Relaxed structures from a DFT study of the reaction Cu(P(CH3)3)(acac)* → Cu(CH3C(O)CHC(CH2)O)(P(CH3)3)* + H* on Al-terminated θ-CuAl2(001) precovered with 5.5 CH3 per nm²

They can include metastable forms and reference structures, such as a clean host or a free molecule. Learned potentials proposed many of the starting structures, and made any amorphous part.

A slab (Al80C10Cu30H30), relaxed in rev-vdW-DF2 with the first 60 atoms held:
150
Lattice="13.5152 0 0 0 13.5152 0 0 0 27.5" pbc="T T F"
Al 2.275 0.068 6
Al 5.474 0.428 6
Al 13.447 2.275 6
Al 3.131 2.635 6
Al 7.681 2.771 6
Al 10.88 3.131 6
Al 5.338 4.978 6
Al 8.537 5.338 6
Al 13.087 5.474 6
Al 2.771 5.834 6
Al 10.744 7.681 6
Al 0.428 8.041 6
Al 4.978 8.177 6
Al 8.177 8.537 6
Al 2.635 10.384 6
Al 5.834 10.744 6
Al 10.384 10.88 6
Al 0.068 11.24 6
Al 8.041 13.087 6
Al 11.24 13.447 6
Cu 0 0 7.218
Cu 9.461 1.352 7.218
Cu 5.406 2.703 7.218
Cu 1.352 4.055 7.218
Cu 10.812 5.406 7.218
Cu 6.758 6.758 7.218
Cu 2.703 8.109 7.218
Cu 12.164 9.461 7.218
Cu 8.109 10.812 7.218
Cu 4.055 12.164 7.218
Al 3.987 0.924 8.435
Al 7.186 1.284 8.435
Al 11.736 1.419 8.435
Al 1.419 1.779 8.435
Al 9.393 3.627 8.435
Al 12.591 3.987 8.435
Al 3.627 4.122 8.435
Al 6.826 4.482 8.435
Al 1.284 6.33 8.435
Al 4.482 6.69 8.435
Al 9.033 6.826 8.435
Al 12.232 7.186 8.435
Al 6.69 9.033 8.435
Al 9.889 9.393 8.435
Al 0.924 9.529 8.435
Al 4.122 9.889 8.435
Al 12.096 11.736 8.435
Al 1.779 12.096 8.435
Al 6.33 12.232 8.435
Al 9.529 12.591 8.435
Cu 0 0 9.653
Cu 9.461 1.352 9.653
Cu 5.406 2.703 9.653
Cu 1.352 4.055 9.653
Cu 10.812 5.406 9.653
Cu 6.758 6.758 9.653
Cu 2.703 8.109 9.653
Cu 12.164 9.461 9.653
Cu 8.109 10.812 9.653
Cu 4.055 12.164 9.653
Al 11.007 3.085 10.716
Al 2.567 10.43 10.749
Al 2.251 0.059 10.831
Al 3.136 2.648 10.81
Al 7.68 2.767 10.798
Al 5.284 5 10.846
Al 8.537 5.377 10.819
Al 13.114 5.506 10.805
Al 0.437 8.085 10.838
Al 4.994 8.166 10.819
Al 5.851 10.71 10.78
Al 10.376 10.845 10.821
Al 11.258 13.391 10.775
Al 5.528 0.403 10.859
Al 0.052 2.233 10.934
Al 2.805 5.826 10.891
Al 10.682 7.74 10.879
Al 0.022 11.29 10.882
Al 8.023 13.059 10.914
Al 8.164 8.547 10.967
Cu 9.433 1.316 12.107
Cu 5.429 2.662 12.128
Cu 10.81 5.473 12.102
Cu 2.711 8.122 12.1
Cu 12.184 9.519 12.141
Cu 4.029 12.181 12.066
Cu 1.398 4.048 12.174
Cu 6.764 6.813 12.209
Cu 8.128 10.79 12.158
Cu 0.063 13.5 12.202
Al 3.751 0.946 12.928
Al 9.473 3.606 12.938
Al 4.247 9.91 12.926
Al 12.543 3.957 13.037
Al 6.876 4.47 12.969
Al 1.046 9.751 13.008
Al 9.824 12.569 12.994
Al 11.725 1.444 13.053
Al 1.234 6.364 13.083
Al 12.307 7.21 13.058
Al 6.226 12.001 13.223
Al 4.608 7.215 13.426
Al 10.104 9.879 13.439
Al 7.397 1.817 13.5
Al 3.49 3.589 13.456
Al 8.898 6.295 13.513
Al 6.86 9.055 13.522
Al 1.166 1.843 13.58
Al 12.446 11.698 13.574
Al 1.955 12.276 13.565
C 6.195 12.404 15.167
C 3.864 3.741 15.408
C 4.234 6.989 15.366
C 10.202 9.4 15.366
H 5.73 13.369 15.407
C 7.517 1.818 15.492
C 0.795 2.061 15.539
C 9.225 6.09 15.477
C 6.937 9.079 15.524
C 2.44 12.434 15.507
H 4.789 4.295 15.619
H 3.348 6.37 15.555
H 11.251 9.188 15.624
H 5.575 11.617 15.624
C 12.575 11.809 15.57
H 7.191 12.367 15.63
H 9.177 5.013 15.706
H 9.589 8.541 15.651
H 3.276 13.127 15.684
H 3.999 2.711 15.777
H 8.079 2.717 15.793
H 0.644 3.123 15.789
H 10.232 6.439 15.751
H 4.024 7.998 15.756
H 2.761 11.433 15.844
H 8.051 0.941 15.882
H 13.411 1.512 15.858
H 5.08 6.572 15.933
H 5.927 9.321 15.889
H 7.621 9.85 15.902
H 12.969 12.797 15.852
H 6.528 1.867 15.971
H 3.043 4.198 15.978
H 7.221 8.117 15.968
H 9.868 10.26 15.968
H 13.223 11.043 16.023
H 11.571 11.712 16.005
H 1.648 1.691 16.128
H 8.493 6.596 16.123
H 1.597 12.745 16.137
